Computed values

Calculations on Fe₆Ge₅ (C2/m) with r²SCAN yield a volume of 13 Å³ per atom. Calculations on YMoC₂ (Pnma) with r²SCAN yield a volume of 13 Å³ per atom.